First-principles data

Cu2 Ga1 O4 Sc1 (P-3m1) / r2SCAN / electron density of states mass: 0.51 m_e / effective density of conduction states at 300 K: 9e+18 per cm³ / distance to the next conduction band: 2.00 eV / hole mass: 2.5 m_e / hole density of states mass: 15 m_e / effective density of valence states at 300 K: 1.4e+21 per cm³